Computed values

Within rev-vdW-DF2, tetragonal FeTe (P4/nmm) is found to have a formation energy from the elements of -0.04 eV/atom.